Calculated properties

When HfZr$_{2}$SiO$_{8}$ (No. 10) is calculated with SevenNet-l3i5 (machine-learned potential), the shear modulus (Hill average) is 88.17 GPa and the Young's modulus (Hill average) is 233.1 GPa.

When ordered In$_{0.5}$Ga$_{0.5}$S$_{0.5}$Se$_{0.5}$ (No. 187) is calculated with MACE-MPA-0+D3(BJ) (machine-learned potential), the shear modulus (Hill average) is 15.74 GPa, the Young's modulus (Hill average) is 39.73 GPa, the elastic constant C11 is 73.64 GPa, the elastic constant C12 is 28.42 GPa, the elastic constant C13 is 10.70 GPa and the elastic constant C33 is 32.16 GPa.

We ran WC on diamond (carbon) and found that its shear modulus (Hill average) is 511.3 GPa, its Young's modulus (Hill average) is 1100 GPa, its elastic constant C11 is 1028 GPa, its elastic constant C12 is 134.4 GPa and its elastic constant C44 is 559.5 GPa. Experimentally, it has a shear modulus of 535.7 GPa (diamond, isotropic polycrystal average), a Young's modulus of 1200 GPa (diamond, natural diamond), a C11 of 1080 GPa (diamond), a C12 of 125 GPa (diamond, 300 K) and a C44 of 576 GPa (diamond, 300 K).

When Zn$_{3}$Pt$_{3}$Si$_{2}$ (zinc platinum silicide) (No. 47) is calculated with MACE-MPA-0 (machine-learned potential), the shear modulus (Hill average) is 17.86 GPa and the Young's modulus (Hill average) is 51.67 GPa.